Calculated properties

Task: estimate the rVV10 result for NiCuAl in Imma (at 1.5 GPa).
Answer: density of states within about 0.2 eV of the Fermi energy 0.516 states/eV per atom

Q: What does HSE06 give for cubic PoSe3 in No. 229 (+1.5% biaxial strain parallel to (001))?
A: The density of states within about 0.2 eV of the Fermi energy is 0.576 states/eV per atom and the ⟨v_F⟩ is 12.29 10⁵ m/s.

Task: estimate the r2SCAN result for orthorhombic titanium boride (TiB) in No. 62 (+1.2% biaxial strain parallel to (010)).
Answer: density of states within about 0.2 eV of the Fermi energy 0.470 states/eV per atom, strain energy per atom 4.961 meV per atom and direction-averaged in-plane stress σ_ip (positive for tension) 6.054 GPa

Q: What does HSEsol give for tetragonal nickel gallium phosphide (Ni5GaP) in No. 123?
A: The density of states within about 0.2 eV of the Fermi energy is 0.099 states/eV per atom.

Task: estimate the HSE06 result for orthorhombic intermetallic LaFeCuAl5 in No. 44 (sheared by +4.5% between the [001] and [010] axes).
Answer: density of states within about 0.2 eV of the Fermi energy 0.338 states/eV per atom, strain energy per atom 6.161 meV per atom and shear stress 2.507 GPa

Task: estimate the r2SCAN result for SrCaAu2Ga2 in P-3m1 (-1% uniaxial strain along [0001]) (remark: doubtful: the k-mesh, or the interpolation on it, may be too coarse).
Answer: density of states within about 0.2 eV of the Fermi energy 0.526 states/eV per atom

Task: estimate the optB88-vdW result for tetragonal intermetallic CaMgTl2Al in No. 119.
Answer: density of states within about 0.2 eV of the Fermi energy 0.300 states/eV per atom

Q: What does LAK give for orthorhombic intermetallic Ni4Ru3Al in No. 47?
A: The density of states within about 0.2 eV of the Fermi energy is 1.105 states/eV per atom.

Task: estimate the HSE06 result for Bi-IV (uniaxial strain ∥ [010]: -2%).
Answer: density of states within about 0.2 eV of the Fermi energy 0.480 states/eV per atom and uniaxial stress (+ tensile, − compressive) -0.792 GPa

Q: What does LDA give for tetragonal V2LaSi2C in No. 123 (sheared by +2.4% between the [100] and [001] axes)?
A: The density of states within about 0.2 eV of the Fermi energy is 0.624 states/eV per atom.

Q: What does N12 give for NbCo2Al5 in I4/mmm?
A: The density of states within about 0.2 eV of the Fermi energy is 0.202 states/eV per atom.

Task: estimate the TPSS result for hexagonal intermetallic Ru9Pt in No. 187.
Answer: density of states within about 0.2 eV of the Fermi energy 0.882 states/eV per atom

Q: What does HSE06+D3(BJ) give for orthorhombic SbB2NAs2 in No. 44 (external pressure of 3 GPa)?
A: The density of states within about 0.2 eV of the Fermi energy is 0.169 states/eV per atom.

Task: estimate the SCAN+rVV10 result for cubic perovskite BaNbO3 in Pm-3m (-0.5% biaxial strain in the (111) plane).
Answer: density of states within about 0.2 eV of the Fermi energy 0.247 states/eV per atom, strain energy per atom 0.751 meV per atom and direction-averaged in-plane stress σ_ip (positive for tension) -1.608 GPa

Task: estimate the revTPSS result for tetragonal intermetallic AgSn in No. 99 (remark: doubtful).
Answer: density of states within about 0.2 eV of the Fermi energy 0.300 states/eV per atom and energy per atom referenced to the CsCl-type structure -51.49 meV per atom

Q: What does WC give for monoclinic silver copper sulfide (Ag2CuS2) in No. 14 (external pressure of 4 GPa)?
A: The density of states within about 0.2 eV of the Fermi energy is 0.368 states/eV per atom.

Q: What does PBEsol give for cubic niobium aluminum antimonide (Nb6AlSb) in No. 200?
A: The density of states within about 0.2 eV of the Fermi energy is 1.370 states/eV per atom.

Q: What does PBEsol give for Cu4MgSn in C2/m?
A: The density of states within about 0.2 eV of the Fermi energy is 0.256 states/eV per atom.

Q: What does r2SCAN give for orthorhombic GaIn2P2As in No. 71 (external pressure of 10 GPa)?
A: The density of states within about 0.2 eV of the Fermi energy is 0.444 states/eV per atom.

Task: estimate the SOGGA result for tetragonal intermetallic RhPt5Ag4 in No. 123.
Answer: density of states within about 0.2 eV of the Fermi energy 0.987 states/eV per atom

Task: estimate the r2SCAN result for La6SnPb2 in Amm2 (on the lattice of La6GePb2).
Answer: density of states within about 0.2 eV of the Fermi energy 0.851 states/eV per atom

Task: estimate the r2SCAN result for Ti3VN4 in Cmmm (-2.25% biaxial strain in the (001) plane, other dimensions held).
Answer: density of states within about 0.2 eV of the Fermi energy 0.442 states/eV per atom, strain energy per atom 23.43 meV per atom and direction-averaged in-plane stress σ_ip (positive for tension) -18.50 GPa

Task: estimate the PBEsol result for hexagonal intermetallic LaIrAl in No. 189.
Answer: density of states within about 0.2 eV of the Fermi energy 0.716 states/eV per atom

Q: What does vdW-DF-C09 give for cubic intermetallic VAu3 in No. 221?
A: The density of states within about 0.2 eV of the Fermi energy is 0.844 states/eV per atom, the ⟨v_F⟩ is 3.077 10⁵ m/s, the spin polarisation near the Fermi level is 43.23 % and the maximum local spin moment is 2.659 Bohr magnetons.